Simulation summary

Pb₃O₄ (red lead) (Pbam) was studied in r2SCAN meta-GGA, where its lattice parameter a equals 6.953 Å, its length of lattice vector b equals 9.947 Å and its c lattice constant equals 3.449 Å.
The neutral N interstitial (Nᵢ) in shandite-type Pd₃Tl₂S₂ (28-atom cell) was studied in r2SCAN meta-GGA, where its N(E) within ~0.4 eV of EF equals 0.470 states/eV per atom.